crystal & symmetry & system & functional & remark & result \\
\hline
ordered AlSb0.75As0.25 & P-43m & ruthenium at an interstitial site, an ordered alloy & r2SCAN+rVV10 with HSE06 band edges & a lower state may be missing; spin-orbit coupling matters here, and is left out; less sure for a partly filled d or f shell & double donor level (2+/+) above E_v 0.44 eV; double donor level (2+/+) below E_c 0.98 eV; donor level (+/0) above E_v 0.74 eV; donor level (+/0) below E_c 0.69 eV \\
α-cristobalite SiO2(101) with 4.9 single silanols per nm² & - & reaction O-WF5* + MeOH → O-WF4(OMe)* + HF (co-reactant's ligand exchange; following O-H* + WF6 → O-WF5* + HF; the grafted W is bonded to one O of the surface), 1.63 nm² cell & transition-state theory on rev-vdW-DF2//r2SCAN+rVV10 & r2SCAN+rVV10 missed its lab check on barriers & log10(k_f/s⁻¹) at 300 °C starting from the adsorbed pre-reaction complex 2.9; log10(k_f/s⁻¹) at 400 °C starting from the adsorbed pre-reaction complex 3.9 \\
non-crystalline In–Ga–Zn oxide with [In]:[Ga]:[Zn] = 1:2:1 & - & In atom (with a share of the trapped electrons; neighbours O at 2.16, 2.28 and 2.52 Å; nearest metal Ga at 3.02 Å; 2.48 Å from the defect) at interstitial H (charge -1; as a hydroxyl; nearest metals In at 2.5 Å, Zn at 2.6 Å, In at 2.7 Å, In at 2.7 Å and Zn at 2.8 Å) & HSE06 on r2SCAN geometries & such values missed their lab check, which had only other elements; a learned potential made the glass; it may ionize in a larger cell; metals trap two of the electrons, and in HSE06 such forms are almost never as stable as charge +1; includes a lasting rearrangement of the glass; the sign means little, as η is near 1 & C_Q (e²qQ/h) of ¹¹⁵In -282 MHz; EFG tensor asymmetry 0.95 \\
vacancy on the Ga site near the interface of SiO2 on both polar surfaces of GaN & - & 3.9 Å into the GaN from interface 2, the N face, (000-1), of GaN against SiO2, at a site bonded to 4 N & HISS & one site in one model; the defect moves or rebonds away from this site; the same calculation in HSE06 missed its lab check & defect effective U parameter centered on charge state 0 1.21 eV \\
reaction Hf(MeCp)2(NH3)* → Hf(MeCp)(NH3)* + (MeCp)* on Hf/N-terminated HfN(100) & - & - & rev-vdW-DF2 & this method puts whole depositions too far uphill & reaction energy E_rxn, non-interacting separate adsorbates -0.59 eV \\
non-crystalline In–Ga–Zn oxide with [In]:[Ga]:[Zn] = 10:1:1 & - & O atom (bonded to 3 In and 1 Zn at 1.95 to 2.52 Å), defect-free, quenched sample 5 & HSE06 on r2SCAN geometries & such values missed their lab check; a learned potential made the glass & ¹⁷O quadrupolar coupling constant C_Q -2.96 MHz \\
wurtzite AlN co-doped with In (8.33% of cation sites) and La (8.33% of cation sites) & - & stress-free, one quasi-random Al40In4La4N48 cell, uniform polarization reversal through the layered hexagonal structure & PBEsol & not checked against measurements & polarisation switching barrier 266.5 meV per formula unit; ΔE between final and initial polarization states, E_final − E_initial, with dopants kept on their original sites 4.2 meV per formula unit; switched charge density along c divided by two (P_s) 124.3 μC/cm² \\
a Si dangling bond (backed by two Si and one O) near the interface of SiO2 on Si(001) & - & 1.2 Å into the Si from interface 1, total charge +1, reaction: Si-H + H in a bond of the channel → bare Si + H2 & HSE06 + transition-state theory with a kT/h prefactor & one path at one site in one model; the reactants have a lower arrangement; this method missed its lab check & decadic logarithm of the forward rate constant in 1/s, corrected for zero-point energy, at 125 °C -0.5; decadic logarithm of the forward rate constant in 1/s, corrected for zero-point energy, at 400 °C 5.2 \\
reaction 4 Ti(CH3)Cl3(g) + Al(CH3)3(g) → TiAl(s) + 3 TiCl4(g) + 7 CH3(g) & - & - & ωB97M-V with measured sublimation enthalpies and rev-vdW-DF2's formation energy of the solid & this method missed its lab check & 298 K reaction enthalpy 11.17 eV \\
Mo(110)-(2×1) with 0.5 ML of O in threefold hollow sites & - & C atom (bonded to O and Ru, and to 3 Mo of the surface; one of 2 alike) of intact adsorbed tricarbonyl(1,3-cyclohexadiene)ruthenium, coverage 0.89 per nm² & r2SCAN on r2SCAN+rVV10 geometries & a bond of the surface opens & C Bader charge (ground state) -0.02 e; Q_Bader of C (final state, incl. core-hole charge) -0.59 e; increase in the adsorbate's Bader electron population with the core hole (an overestimate of the charge transfer) 1.06; difference between the highest and lowest initial-state C 1s shifts of like atoms 0.19 eV \\
GaF3(01-12) (6-fold coordinated site) & - & reaction Ga* + 3 F* + 2 H(Me2amd)(g) → Ga vacancy + GaF(Me2amd)2(g) + 2 HF(g) (Me2amd = N,N'-dimethylacetamidinate) at a top Ga atom (originally bonded to 6 F), 2.01 nm² cell & ωB97M-V//r2SCAN+rVV10 & r2SCAN+rVV10 missed its lab check on which materials etch & energy of the overall reaction per atom removed 3.94 eV \\
c-[CCH(O)CHCHCH]* + O* → c-[C(O)CCHCHCH]* + OH* on Cu(111) & - & - & harmonic transition-state theory on optB88-vdW//rev-vdW-DF2 & the same calculation in rev-vdW-DF2 missed its lab check on barriers & log10 k_fwd (s⁻¹ per site, unit coverages) at 200 °C 7.9; log10 k_fwd (s⁻¹ per site, unit coverages) at 300 °C 8.9; log10 k_fwd (s⁻¹ per site, unit coverages) at 400 °C 9.6; base-10 logarithm of the per-site reverse rate constant in s⁻¹ at 300 °C and unit coverages 2.1 \\
beta-trisilicon tetranitride & - & magnesium at the silicon position complexed with a silicon-on-nitrogen antisite, on the N site with 3 Si neighbours at a mean 1.74 Å, net spin 1 μB at charge -2 and 0 μB at charge -3 & r2SCAN & the pair isn't bound at some charges & mass-weighted atomic displacement between the relaxed -2 and -3 charge states 2.45 amu^½ Å; maximum ionic displacement between the -2 and -3 charge states 0.25 Å \\
hexagonal GaN (P63mc) with P substituting for 6.25% of the N atoms (2.7×10²¹ cm⁻³) & - & periodic array of neutral dopants, at the undoped r2SCAN lattice, no spin-orbit coupling & LAK on r2SCAN geometries & not checked against measurements & change in CBM energy due to doping, with the host atom cores as reference 0.089 eV; fraction of spectral weight preserved at the conduction band edge 88 %; phosphorus character of the conduction band edge 1.1 % \\
the gas-phase dissociative electron attachment e⁻ + NbCl4(OtBu) → NbCl4 + OtBu⁻ & - & - & r2SCAN-D4//ωB97X-D3(BJ) & not checked against measurements & E_th (thermochemical, 0 K) 1.76 eV \\
reaction of the SiGe model cluster SiH(OH)2-GeH3 with HF2⁻ and NH4⁺ in water that breaks the Si–Ge bond & - & 3 further explicit waters, etchant at 1 mol/L, its parts already together, associative path & LC-ωPBE-D3(BJ)/SMD//B3LYP-D4 & this method missed its lab check; the change with temperature is unreliable; ωB97M-V's barriers for Ge and SiGe are far above those from measured etch rates & log₁₀(k_TST/s⁻¹) per bond (80 °C, [preassociated etchant] = 1 M) 1.3 \\
uncovered GaN(10-10) & - & band of the antisymmetric Ga-N stretch of N bonded to three Ga and Mo (the highest in wavenumber of 3 such; one mode per cell) at the reacting site after the step MoO2Cl2 → MoO2Cl* + Cl*, 1.0 nm² cell & r2SCAN+rVV10 & the product may have lower forms & harm. freq. 603 cm⁻¹ \\
zinc blende gallium(III) phosphide & - & argon at an interstitial site & HSE06 & - & d_min(Ar–Ga), q = +2 2.43 Å; d_min(Ar–Ga), q = 0 2.53 Å \\
reaction Ir(hfac)(CO)2* → Ir(hfac)(CO)* + CO* on Ir(111) precovered with 5.6 NH per nm² & - & 1.61 nm² cell, hfac: hexafluoroacetylacetonate & harmonic transition-state theory on rev-vdW-DF2 & this method missed its lab check on clean surfaces' barriers; the layer has a lower arrangement that the search missed; the barrier may be too high, as the path starts above the reactants' lowest state; counts from the reactant's rearranged layer; the top may be too high, as its layer is in a higher form than the reactant's; the search may have missed a lower arrangement of the layer; may be too fast, as any rise to the separated fragments isn't counted & log10 γ (reaction probability per gas-phase collision with the surface, no blocking by the layer, 300 °C) 0.0 \\
non-crystalline In–Ga–Zn oxide with [In]:[Ga]:[Zn] = 3:2:1 & - & O atom (neighbours Ga at 1.85 Å (which has 3 O), In at 2.04 Å (6 O), In at 2.28 Å (6 O); 3.04 Å from the defect) at an O vacancy holding one H (charge 0; as H on metal; the missing O was bonded to 2 In, 1 Ga and 1 Zn; nearest metals Zn at 1.9 Å, Ga at 2.0 Å, In at 2.5 Å, In at 3.0 Å and In at 3.6 Å) & HSE06 on r2SCAN geometries & not checked against measurements; a learned potential made the glass; it may ionize in a larger cell; this form is never the stable one in HSE06 & Fermi contact coupling A_iso of ¹⁷O -70.5 MHz; smallest-magnitude principal value of the ¹⁷O hyperfine tensor -62.5 MHz; principal ¹⁷O hyperfine coupling constant of intermediate magnitude -63.2 MHz; ¹⁷O hyperfine principal value (largest in magnitude) -85.6 MHz \\
tungsten film growth reaction W(CO)6(g) + 6 N2O(g) → W(s) + 6 CO2(g) + 6 N2(g) & - & - & r2SCAN+rVV10//rev-vdW-DF2 & this method missed its lab check, putting depositions too far uphill & ΔE_el for the reaction -16.77 eV; reaction free energy at 200 °C with each gas at 1 bar -20.03 eV; reaction free energy at 300 °C with each gas at 1 bar -20.66 eV; reaction free energy at 400 °C with each gas at 1 bar -21.30 eV \\
clean β-Ga2O3(010) slab & - & Cl atom (bonded to Hf; Cl-Hf 2.31 Å) of intact adsorbed HfCl4, coverage 0.73 per nm² & HSE06 ΔSCF on r2SCAN+rVV10 geometries & not checked against measurements; the surface is metastable, as it has a lower form; at best metastable, as a reacted form is lower; a bond of the surface opens & Cl 2p3/2 core-level shift (CLS) from the line of Cl bound to Hf in gas-phase HfCl4 -1.59 eV \\
dinickel silicide & Pnma & titanium at the nickel position, the lowest of the inequivalent sites & r2SCAN & - & partial charge on titanium from Bader analysis 1.39 e; local magnetic moment on Ti 0 μB; trace of the relaxation volume tensor 7.9 Å^3; shortest titanium-silicon distance 2.52 Å; shortest titanium-nickel distance 2.55 Å \\
otherwise clean GaN(10-10), with one Mg atom in the nearest like top site that isn't bonded to the site & - & reaction H* + H* → H2(g) (recombinative desorption) at two bonded surface atoms (Ga-H and N-H), 1.32 nm² cell & RPBE//r2SCAN+rVV10 & r2SCAN+rVV10 missed its lab check on barriers & forward activation energy 2.28 eV; E_b,rev referenced to the adsorbed products 0.80 eV \\
single Ag_Si substitutional defect in the first atomic layer of C54-TiSi2(131) with mixed Si/Ti termination & - & axes a < b < c & rev-vdW-DF2 & this method missed its lab check on pure metals & Ag_Si defect formation energy with chemical potentials from solid Ag and solid Si 1.01 eV; solute segregation energy (zero at the corresponding site 4.6 Å deep, negative where this site is more stable) -1.22 eV \\
zirconium disilicide & Cmcm & iron at the silicon position, the lowest of the inequivalent sites & PBEsol on r2SCAN geometries & not checked against measurements & Fe impurity formation energy, referenced to bulk Fe and bulk Si 1.24 eV \\
the aqueous cleavage of the Si-Ge bond of SiF3-Ge(GeH3)3 (a cluster model of SiGe) by OH⁻ & - & 3 further explicit waters, etchant at 1 mol/L, associative path & LC-ωPBE-D3(BJ)/SMD//B3LYP-D4 & this method missed its lab check & free energy of the fourth intermediate referenced to the isolated reactants, bond broken with a new group on the centre, T = 25 °C -25.6 kJ/mol; ΔG(separated reactants → product complex) at 25 °C -140.5 kJ/mol \\
(Y, Li) co-doped anatase TiO2 (1 Y_Ti + 1 Li_i in 16 f.u.) & - & lowest arrangement found, stress-free, space group P1 & r2SCAN+rVV10 & not checked against measurements & mean bond distance around Y 2.169 Å; minimum bond length around Y 2.127 Å; effective CN of Y atoms 5.8; maximum atomic displacement of Y relative to its ideal position 0.02 Å; mean bond distance around Ti 1.947 Å; minimum bond length around Ti 1.808 Å \\
C & Fd-3m & Al on C's site at the intrinsic stacking fault on (111), charge 0, with its carrier, as in a heavily doped crystal & r2SCAN (VASP) & - & net atomic charge of Al from Bader analysis, site nearest the fault plane 2.3 e; distance from Al on the site closest to the fault plane to its nearest C neighbor 1.783 Å; Al off-site displacement (site nearest the fault plane) 0.00 Å; Bader charge of Al far from the fault 2.3 e; shortest nearest-neighbour distance d(Al–C) at a site remote from the fault 1.770 Å; Al off-site displacement (far from the fault plane) 0.01 Å \\
zinc-blende InP & F-43m & P on In's site next to Sn on In's site, in its lowest form at each charge & HSE06 & the pair may not be bound & lower bound over defect orientations of the formation energy change per unit tensile biaxial strain in the (001) plane, charge +3, Fermi level at VBM 31 meV/%; (dE_f/dε_∥)_max over orientations, (001) biaxial strain, tension positive, q = +3, E_F = E_VBM 43 meV/%; strain derivative of the defect formation energy for uniaxial stress along [110] (tensile strain positive), charge state +3, E_F at the VBM, minimum over defect orientations 15 meV/%; max ∂E_form/∂ε for [110] uniaxial stress, tension positive, maximum taken over orientations, charge state q = +3, ε_F = VBM 23 meV/% \\
bare (-111) surface of monoclinic ZrO2 & - & C atom (in C6H18N3Zr; bonded to 3 H and N; C-N 1.46 Å) of reacted Zr(NMe2)4 (split into C6H18N3Zr (on O and Zr) and C2H6N (on Zr)), coverage 0.75 per nm² & r2SCAN ΔSCF on r2SCAN+rVV10 geometries & not checked against measurements; other products may be lower & C 1s core-level binding-energy shift relative to C bonded to 3 H and N in gaseous Zr(NMe2)4, averaged over 8 such atoms -0.93 eV; initial-state part of the C 1s shift (relative to C bonded to 3 H and N in gaseous Zr(NMe2)4, a mean over 8 such atoms) 0.33 eV; core-hole screening (final-state) term of the C 1s binding energy shift w.r.t. C with 3 H and one N neighbors in gas-phase TDMAZ, a mean over 8 such atoms -1.26 eV \\
the reaction SiH3Cl* → SiH3* + Cl* on Ni/Si-terminated NiSi(111) precovered with 2.6 PF3 per nm² & - & 1.16 nm² cell & optB88-vdW//rev-vdW-DF2 & the same calculation in rev-vdW-DF2 missed its lab check on clean surfaces' barriers; an adsorbed state may be short-lived & E_TS − E_IS, with the adsorbed reactant as initial state 0.63 eV \\